Sr2Cu0.5Pd0.5O3 [Immm], random alloy / HSE06 hybrid DFT / calculated band gap E_g: 2.54 eV
orthorhombic YF3, V_F, Wyckoff position 8d at (0.17, 0.56, 0.88) / DD-RSH-CAM (remark: further charges may be stable) / no-phonon line energy for hole trapping by the defect in charge state 0: 9.91 eV / E_rel (h⁺ capture at q = 0): 1.93 eV / avg. phonon energy (h⁺ capture at q = 0): 43 meV / lower bound on the Huang–Rhys factor S for hole capture in charge state 0: 44.5 / classical activation energy for non-radiative capture of a hole by the defect with charge 0: 8.22 eV / vertical emission energy for radiative hole capture by the 0 state: 7.98 eV
gillespite II (FeBaSi4O10), (001) face, outermost layer Ba, subsurface 2 O, from the bulk band edges / r2SCAN+U / electron affinity: -0.19 eV
LaGa0.625Cu0.375O3 [R-3c, No. 167], random solid solution / r2SCAN meta-GGA (remark: The cell didn't keep the structure that is given, since the atoms of one kind of site moved 0.19 Å together, so its values are those of a distorted form) / mixing energy per atom (ΔE_mix): 15.3 meV per atom / alloy interaction parameter: 0.327 eV per shared site / spin magnetisation per atom: 0.00 Bohr magnetons per atom / crystal density: 7.19 g/cc / volume expansion relative to Vegard's rule: 0.6 %
orthorhombic Bi2Ca [Cmcm, No. 63], (010) face, outermost layer Bi, subsurface Ca / r2SCAN+rVV10 / displacement of surface bismuth atoms away from the middle of the slab: 0.17 Å
monoclinic RhCa2B [C2/m, No. 12] / r2SCAN+rVV10 / centre-to-centre layer separation in the crystal: 7.71 Å / shortest interatomic distance between layers: 3.99 Å
tetragonal WSc2O6 [P4_2/mnm, No. 136], (110) face, outermost layer O, subsurface 2 O, from the bulk band edges / r2SCAN meta-GGA / IP: 7.54 eV
β-Ga2O3 [C2/m], Sn on Ga's site / HSE06 hybrid DFT (remark: shallow levels aren't counted) / q (only stable state): 1 e
triclinic C5H5CoN5O3 [P-1, No. 2], (010) face, outermost layer N, subsurface H, from the bulk band edges / r2SCAN+rVV10 / IP: 5.94 eV
triclinic Cd(H2PO3)2·H2O [P-1, No. 2], (010) face, outermost layer H, subsurface O / r2SCAN+rVV10 / displacement of surface hydrogen atoms away from the middle of the slab: 0.04 Å
trigonal InSiTe3 [P-31m, No. 162], N_Te / r2SCAN+rVV10 with HSE06 band edges / (0/-1) acceptor level above the valence band: 0.02 eV / (0/-1) acceptor level below the conduction band: 0.93 eV
Bi3AlO6 [Cmc21], (110) surface, ending in O over Bi, O and Al / r2SCAN meta-GGA / calculated surface band gap: 2.84 eV
orthorhombic Al5Co6Sc [Cmmm, No. 65], (001) face, outermost layer a half layer of ScAl2, subsurface 3 Co / r2SCAN meta-GGA / E_vac − E_F: 3.24 eV
tetragonal GdTe2 [P4/nmm, No. 129], (001) face, outermost layer Te, subsurface Gd / r2SCAN+rVV10 / displacement of surface tellurium atoms away from the middle of the slab: 0.08 Å
K3NbS4 [Pnma], (010) surface, ending in K over S, from the bulk band edges / r2SCAN+rVV10 / electron affinity: 1.81 eV
orthorhombic CrNaF6 [Pnma, No. 62], (101) face, outermost layer 2 F (out of 3 F), subsurface F, F (out of 3 F) and Cr, from the bulk band edges / r2SCAN+U / IP: 9.13 eV